Q: What does r²SCAN+U give for V4OF11 (P1, no. 1)?
A: The hole mass (at 9° from b) is 10 m_e, the hole mass (at 29° from [10−1]) is 19 m_e and the hole mass (at 11° from [1−11]) is 35 m_e.

Task: estimate the r2SCAN meta-GGA result for copper magnesium tin selenide (Pmn2_1, no. 31).
Answer: quadrupole coupling size (Mg) 0.328 MHz, highest NQR line (Mg) 0.095 MHz, field gradient Vzz (Sn) 0.81 ×10²¹ V/m² and field gradient's asymmetry (Sn) 0.70

Q: What does r2SCAN meta-GGA give for LiPaNS (R-3m, no. 166)?
A: The volume is 16.6 Å³/atom.

Task: estimate the r2SCAN meta-GGA result for Ca3La3Ge4 (Amm2, no. 38).
Answer: formation energy -0.84 eV/atom

Task: estimate the HSE06 hybrid DFT result for Pa2TeO8 (C2/m, no. 12).
Answer: calculated least direct gap 4.09 eV, calculated band gap with spin-orbit coupling 3.73 eV and calculated least direct gap with spin-orbit coupling 4.06 eV

Task: estimate the r2SCAN meta-GGA result for Y3Mo2N6 (I4/mmm, no. 139).
Answer: mean Bader basin volume (Y) 13.3 Å³, mean Bader basin volume (Mo) 11.3 Å³ and mean Bader basin volume (N) 13.5 Å³

Task: estimate the r²SCAN+U result for Cu2V6O15 (P-1, no. 2).
Answer: mean Bader basin volume (Cu) 13.5 Å³, mean Bader basin volume (V) 6.8 Å³ and mean Bader basin volume (O) 13.2 Å³

Task: estimate the r2SCAN meta-GGA result for MgPt6Al5 (C2/m).
Answer: reflectance (450 nm) 52 %, reflectance (550 nm) 58 %, reflectance (633 nm) 58 % and reflectance (650 nm) 58 %

Task: estimate the HSE06 hybrid DFT result for Ba3B10O17Br2 (C2/c, no. 15).
Answer: calculated band gap 5.85 eV

Q: What does r2SCAN meta-GGA give for LiTl3Mo2O8 (P63mc)?
A: The energy above hull is 0.0 meV/atom, the cohesive energy is 4.83 eV/atom, the density is 6.33 g/cm³ and the formation energy with spin-orbit coupling is -1.803 eV/atom.

Q: What does r²SCAN+rVV10 give for LiPuBr3 (P2_1/m, no. 11)?
A: The magnetic moment is 1.20 μB/atom.

Task: estimate the r2SCAN meta-GGA result for HfPtAg (P4/nmm, no. 129).
Answer: mean Bader basin volume (Hf) 13.0 Å³, mean Bader basin volume (Pt) 21.2 Å³ and mean Bader basin volume (Ag) 19.6 Å³

Task: estimate the r2SCAN meta-GGA result for Pd3Pt4Sn (Pmma).
Answer: unscreened plasma energy of free electrons 4.25 eV, least unscreened plasma energy over polarisations 3.69 eV, lowest plasmon 22.39 eV, plasmonic quality −ε1/ε2 at 633 nm 0.57, sunlight absorbed by an opaque piece 31 % and daylight through a 10 nm film 23 %

Task: estimate the r2SCAN meta-GGA result for YbNiB4 (Pbam, no. 55).
Answer: mean Bader charge (Yb) 1.56 e, mean Bader charge (Ni) 0.25 e and mean Bader charge (B) -0.45 e

Task: estimate the r2SCAN meta-GGA result for ScMo2Al (P4mm).
Answer: mean Bader charge (Sc) 1.35 e, mean Bader charge (Mo) -0.65 e and mean Bader charge (Al) -0.05 e

Q: What does r²SCAN+U shifted to the HSE06 gap give for Fe2ScO2(BO3) (Pbam, no. 55)?
A: The refractive index at 589 nm (along a) is 2.03, the refractive index at 589 nm (along b) is 1.99 and the refractive index at 589 nm (along c) is 1.97.

Task: estimate the r2SCAN meta-GGA result for MnFe4Al3 (P4/mmm, no. 123).
Answer: mean Bader basin volume (Mn) 12.4 Å³, mean Bader basin volume (Fe) 15.5 Å³ and mean Bader basin volume (Al) 9.4 Å³

Q: What does r²SCAN+rVV10 give for CrW2Se2S4 (R3m)?
A: The bulk modulus is 53 GPa.

Task: estimate the r2SCAN meta-GGA result for LaMn6GaGe5 (Amm2, no. 38).
Answer: largest spin moment within a sphere 3.57 μB and best other order less best altermagnet -54 meV per magnetic atom

Task: estimate the r²SCAN+U result for Li4Cu3Mn(PO4)4 (Pm, no. 6).
Answer: electrons per atom (filled shells, Cu 3d) 9.2, band centre from the valence band top (filled shells, Cu 3d) -4.36 eV, electrons per atom (filled shells, Mn 3d) 5.2, band centre from the valence band top (filled shells, Mn 3d) -2.15 eV, electrons per atom (filled shells, P 3p) 1.1 and band centre from the valence band top (filled shells, P 3p) -6.56 eV

Task: estimate the r2SCAN meta-GGA result for CaPt2AuO6 (Cmmm, no. 65).
Answer: field gradient Vzz (Ca) -4.40 ×10²¹ V/m², field gradient's asymmetry (Ca) 0.70, quadrupole coupling size (Ca) 4.34 MHz and highest NQR line (Ca) 0.883 MHz

Task: estimate the r2SCAN meta-GGA result for CaZnAl (Imm2, no. 44).
Answer: electrons per atom (filled shells, Zn 3d) 10, band centre from the Fermi level (filled shells, Zn 3d) -7.39 eV, electrons per atom (filled shells, Al 3p) 3.3 and band centre from the Fermi level (filled shells, Al 3p) -2.11 eV

Task: estimate the r2SCAN meta-GGA result for Li2CePuSe4 (P2/m, no. 10).
Answer: volume 25.0 Å³/atom

Q: What does r2SCAN meta-GGA give for AgBi2PtO6 (R3, no. 146)?
A: The plasma frequency is 1.78 eV, the rms Fermi velocity is 1.98 ×10⁵ m/s, the resistivity times mean free path is 31.9 ×10⁻¹⁶ Ω m², the lowest plasma frequency is 1.63 eV, the highest plasma frequency is 1.86 eV and the resistivity times mean free path along best axis is 31.0 ×10⁻¹⁶ Ω m².